First-principles data

## monoclinic La2Fe2P2N (110) (C2/m, No. 12), 6.9 Å slab
r²SCAN results
surface energy: 1.4 J/m2

## La2Rh2Bi (P4/mbm), (100) surface, 11.5 Å film
HSE results
remark: doubtful: it includes the strain energy of another functional's geometry
surface energy: 1.0 J/m2

## NiAu5Cu6 (Cmmm), (010) surface, 5.8 Å film
GGA-PBEsol results
surface energy: 1.4 J/m2

## monoclinic ordered In2S1.5Se1.5 (100) (C2, No. 5), 14.7 Å slab
PET-MAD-S 1.6 (machine-learned potential) results
surface energy: 0.4 J/m2

## monoclinic Nb3Ni5Sb5 (100) (C2, No. 5), 9.2 Å slab
HISS+SOC results
remark: doubtful: it includes the strain energy of another functional's geometry
surface energy: 1.8 J/m2

## SrCu2Se2 (P-3m1), (10-11) surface, 9.5 Å film
r²SCAN results
surface energy: 0.2 J/m2

## Ti4Ir3 (P-1), (010) surface, 11.5 Å film
HSE results
remark: doubtful: it includes the strain energy of another functional's geometry
surface energy: 2.1 J/m2

## tetragonal Hf2VC3 (110) (I4/mmm, No. 139), 6.7 Å slab
HSE results
remark: doubtful: it includes the strain energy of another functional's geometry
surface energy: 1.3 J/m2

## orthorhombic Mg5Rh6Sn (010) (Cmmm, No. 65), 6.6 Å slab
HISS results
remark: doubtful: it includes the strain energy of another functional's geometry
surface energy: 1.8 J/m2

## rhombohedral Hf2PtNiSi2 (11-20) (R3m, No. 160), 10.4 Å slab
HSE12s results
remark: doubtful: it includes the strain energy of another functional's geometry
surface energy: 2.4 J/m2

## monoclinic Hg3S2Te (010) (Cc, No. 9), 6.5 Å slab
Stillinger-Weber (force field) results
surface energy: 0.5 J/m2

## ScAgTe2 (P-421m), (101) surface, 15.1 Å film
BEEF-vdW results
remark: doubtful: it includes the strain energy of another functional's geometry
surface energy: 0.5 J/m2

## RaAgPoF (P4/nmm), (101) surface, 8.4 Å film
r²SCAN results
surface energy: 0.4 J/m2

## tetragonal MgCo5Ga4 (110) (P4/mmm, No. 123), 4.1 Å slab
MACE-MPA-0 (machine-learned potential) results
surface energy: 1.4 J/m2

## orthorhombic Cs2PbBrI3 (010) (Immm, No. 71), 9.3 Å slab
GGA-PBEsol results
surface energy: 0.1 J/m2

## LaY2RhPd2Sn3 (Amm2), (010) surface, 6.5 Å film
HSE03 results
remark: doubtful: it includes the strain energy of another functional's geometry
surface energy: 1.3 J/m2

## PtZn3 (I4/mmm), (100) surface, 7.6 Å film
HSE results
remark: doubtful: it includes the strain energy of another functional's geometry
surface energy: 1.2 J/m2

## hexagonal Zr2Fe3Si (10-10) (P63/mmc, No. 194), 12.8 Å slab
HISS results
remark: doubtful: it includes the strain energy of another functional's geometry
surface energy: 1.9 J/m2

## HgIn4P4S (R3m), (11-20) surface, 8.3 Å film
LDA results
remark: doubtful: it includes the strain energy of another functional's geometry
surface energy: 0.7 J/m2

## tetragonal TiNi8 (100) (I4/mmm, No. 139), 3.7 Å slab
PBEsol+SOC results
remark: doubtful: it includes the strain energy of another functional's geometry
surface energy: 2.8 J/m2

## trigonal CdSb2 (0001) (P-3m1, No. 164), 11.0 Å slab
PET-MAD-S 1.6 (machine-learned potential) results
surface energy: 1.0 J/m2

## SrNi4P2 (Cmmm), (100) surface, 9.7 Å film
GGA-PBEsol results
surface energy: 1.5 J/m2

## tetragonal Sc2HfIn3 (101) (P4/mmm, No. 123), 6.1 Å slab
HSE results
remark: doubtful: it includes the strain energy of another functional's geometry
surface energy: 1.4 J/m2

## Rb2MgFeH6 (P-3m1), (11-20) surface, 11.9 Å film
MACE-MPA-0+D3(BJ) (machine-learned potential) results
surface energy: 0.5 J/m2